Calculated properties

At the DFT (PBEsol) level, TaSiC2 [P3m1] shows a near-Fermi-level density of states (DOS, window half-width ≈ 0.4 eV) of 0.316 states/eV per atom. At the MACE-MPA-0 (machine-learned potential) level, the (110) surface of RuFeCoSi [F-43m] (8.0 Å film) shows a γ_surf of 2.07 J/m². At the DFT (PBE) level, Co_Ru in marcasite-type RuP2 (1 in 8) shows a substitution energy of 0.63 eV. At the DFT (PBEsol) level, CrZrCN(11-20) [P3m1] (6.0 Å film) shows a γ_surf of 1.41 J/m². According to SevenNet-0 (machine-learned potential), H4Pb2CuO4Br2 [P4mm] has a C44 of 4.87 GPa, a Γ-point frequency of the computational cell's topmost phonon branch of 3453 1/cm, a Poisson's ratio ν_H in the Hill approximation of 0.337, a longitudinal acoustic velocity (polycrystalline average) of 2.716 km s⁻¹, a speed of sound (shear waves, polycrystal) of 1.346 km s⁻¹ and a Debye characteristic temperature from elastic data of 176.9 K. According to vdW-DF2, the (11-20) surface of ZnGeN2 [R3m] (4.8 Å film) has an electron affinity of 5.37 eV. According to DFT-LDA, NbTa2CN2(010) [Amm2] (9.2 Å film) (remark: doubtful: it includes the strain energy of another functional's geometry) has a γ_surf of 3.78 J/m². At the revTPSS level, ZrHfO4(001) [P2_1/c] (5.4 Å film) shows an ionisation energy of 6.73 eV. According to PBE+D3(BJ), Bi2Sb2STeSe4 [Cm] has a mean bond length at the Te site for 3-fold coordination of 2.993 angstrom and a mean bond length at the Se site for 3-fold coordination of 2.871 angstrom. According to r2SCAN+D3(BJ), the (11-20) surface of Sr2N [R-3m] (5.7 Å film) has a vacuum work function of 2.23 eV. At the DFT (PBE) level, the (110) surface of CsCl-type CsI [Pm-3m] (9.6 Å film) (remark: doubtful: it includes the strain energy of another functional's geometry) shows a γ_surf of 0.09 J/m². According to PBE+D3(BJ), a neutral S vacancy (site 1 of 2) in WSeS [P-3m1] (36-atom cell) has a mean outward displacement of first-shell atoms from the defect site of -0.028 angstrom and a maximum displacement of a host atom from its unrelaxed position of 0.040 angstrom.